Calculated properties

Compound & Symmetry & Case & Functional & Remark & Result & measured \\
\hline
MgInAlO4 & R3m & - & MACE-MPA-0 (machine-learned potential) & - & volume 12 Å³/atom & - \\
MoVS$_4$ & P$\bar{6}$m2 & Te replacing S (next to 3 Mo), 1 in 16 & HSE06 & - & net spin moment of the cell 4.012 μB; largest spin moment on one atom 1.007 μB & - \\
rock-salt ZnO & Fm-3m & (001) surface, 10.7 Å film & PBE & - & calculated band gap 0.8 eV & bulk ZnO (P63mc): band gap 3.37 eV (300 K) \\
η-Zr$_4$Ru$_2$N & - & - & LDA & doubtful: it includes the strain energy of another functional's geometry & formation energy -1.0 eV/atom & - \\